clean Cu2O(111), ordered monolayer of the phosphonic acid C11H23O3P (R-PO(OH)2 → RPO3H* + H*, R = undec-10-enyl, H* on a surface anion), 4.84 molecules per nm², 3 per cell by rev-vdW-DF2 (remark: this kind of calculation missed its lab check; a non-stoichiometric surface may be more stable; not every molecule is bonded to the surface; protons moved, so the layer isn't quite the equation's product; includes a rearrangement of the surface) => SAM thickness (uncoated surface's top atom to molecules' top atom, H atoms excluded) 14.4 Å
bare α-Al2O3(0001), ordered monolayer of the sulfonic acid C12H26O3S (R-SO3H → RSO3* + H*, R = dodecyl, H* on a surface anion), 2.56 molecules per nm², 1 per cell by rev-vdW-DF2 (remark: this kind of calculation missed its lab check) => SAM thickness (uncoated surface's top atom to molecules' top atom, H atoms excluded) 10.2 Å
bare Ag(111), ordered monolayer of the carboxylic acid C5H10O2 (R-COOH → RCOO* + ½ H2, R = butyl), 3.97 molecules per nm², 2 per cell by rev-vdW-DF2 (remark: this kind of calculation missed its lab check) => SAM thickness (uncoated surface's top atom to molecules' top atom, H atoms excluded) 6.0 Å
clean Cu(100), ordered monolayer of the thiol C6H6S (R-SH → RS* + ½ H2, R = phenyl), 3.94 molecules per nm², 2 per cell by rev-vdW-DF2 (remark: this kind of calculation missed its lab check; without the metal adatoms that real thiolates bind) => SAM thickness (uncoated surface's top atom to molecules' top atom, H atoms excluded) 6.0 Å